Calculated properties

compound, symmetry, method, result
Hf₅Co₃, No. 193, DFT-r2SCAN, shortest Hf–Co bond length 2.65 Å
Y5SnSe5, C2/m, r2SCAN+rVV10, ε2 at 0.5 eV excluding the intraband (Drude) term 4.3; ε2 at 0.75 eV excluding the intraband (Drude) term 3.1; ε2 at 1 eV excluding the intraband (Drude) term 2.7; ε2 at 1.25 eV excluding the intraband (Drude) term 2.2; ε2 at 1.5 eV excluding the intraband (Drude) term 4.7; ε2 at 2 eV excluding the intraband (Drude) term 5.8
NaBN2H6, P21/c, DFT-r2SCAN, "band-gap shift per unit pressure 137 meV/GPa; calculated derivative of the band gap with respect to ln V -2.25 eV; calculated direct band gap deformation potential ∂Eg,dir/∂ln V -2.42 eV; bulk modulus B 16.4 GPa"
SrPd₄SbP₂, No. 123, DFT-r2SCAN, unscreened intraband plasma energy 4.89 eV; lowest of the three principal unscreened plasma energies 4.56 eV; lowest-energy plasmon 14.09 eV; −ε1/ε2 at 633 nm 0.46; solar absorptance of an opaque sample 44 %; luminous transmittance of a 10 nm thick film 52 %